Calculated properties

Within DFT-r2SCAN, VNb4C5 (C2/m, #12) is found to have a formation energy of -0.64 eV per atom.
Within r²SCAN+D3(BJ)-ATM, hexagonal InYO3 (P63cm, #185) is found to have a formation energy of -2.90 eV per atom.
AuPt2Ru (R-3m, #166) was studied in DFT-r2SCAN, where its formation energy equals 0.06 eV per atom.
SnIn2Ni6Sb (P-6m2, #187) was studied in PET-OMat-S (machine-learned potential), where its formation energy equals -0.12 eV per atom.
Within DFT-PBEsol, Nb4MnRuIr6 (C2/m) (remark: doubtful: it relaxed to a cell whose proportions differ from the given one's by over 8%) is found to have a formation energy of -0.51 eV per atom.
Within r²SCAN+D3(BJ), a sheet of Cu2STe (P4mm) (1 layer) is found to have a formation energy of -0.01 eV per atom.
Within BEEF-vdW, PbGeI4 (C2/m) (remark: doubtful: it includes the strain energy of another functional's geometry) is found to have a formation energy of -0.69 eV per atom.
Within r²SCAN+rVV10, Sn3ZrSe8 (P2/m, #10) (remark: doubtful: it includes the strain energy of another functional's geometry) is found to have a formation energy of -0.68 eV per atom.